Simulation summary

With ωB97M-V/SMD//B3LYP-D4 with no outer waters, we obtain for aqueous [ReO3(C6H5O2)(H2O)] (distorted octahedral, singlet, ligand bound by 1 phenolic O and 1 phenolic OH, protonated at coordinated phenolic O; ligand, in any protonation state: catecholate) an intrinsic atomic orbital (IAO) charge of the Re atom of 2.19 e, an intrinsic atomic orbital (IAO) charge of the catecholato ligand of -0.35 e, a mean IAO partial charge per oxo oxygen of -0.66 e, an IAO fragment charge of coordinated H2O of 0.14 e and a q_IAO(most positive H) of 0.451 e.